Compound; Symmetry; Functional; Remark; Result
Ag2InGaO4; #12; r2SCAN meta-GGA; -; "density 7.23 g cm⁻³; energy relative to competing phases 28 meV per atom; atomisation energy per atom 4.10 eV atom⁻¹"
Sr7Sn(BO3)6; #148; Boltzmann equation in r²SCAN; -; "coherence fraction κC/(κP + κC) at room temperature from r2SCAN BTE calculations 37.59 %; lattice thermal conductivity anisotropy ratio κ_max/κ_min at room temperature (BTE, r2SCAN) 1.16; κ_lat along the lowest-conductivity axis (T = 300 K, BTE, r²SCAN) 1.11 W/(m·K); mean relative phonon linewidth at room temperature (r2SCAN) 4.4 %; orientation-averaged phonon thermal conductivity at room temperature from r²SCAN Boltzmann transport calculations 1.17 W/(m·K)"
Mn5Ga2Si; #139; r2SCAN meta-GGA; the magnetic order is undecided; net magnetic moment μ 0.84 μB/atom
Sc4Pt3Ga; #166; r²SCAN, for the best-conducting or the mean polarisation; above a zero of ε1 at 2.34 eV that is too damped to count; ħω_p of the lowest plasmon (most conductive polarisation or polarisation average) 13.03 eV
In3PTe3; #160; r²SCAN+rVV10; -; formation energy -0.37 eV atom⁻¹
BiSb3S6; #31; at 0 K, r²SCAN+rVV10; -; "maximum clamped Pockels coefficient r^S 7.06 pm/V; largest product of refractive index cubed and clamped Pockels coefficient 351.3 pm/V; constant-strain n³r normalised by the permittivity along the field for the most favourable direction 4.93 pm/V"
chalcopyrite zinc silicon arsenide; -; HSEsol; -; V/N 21.1 A^3/atom
Pd3Ge4; R-3m; r²SCAN+rVV10; -; net magnetic moment μ 0.00 μB/atom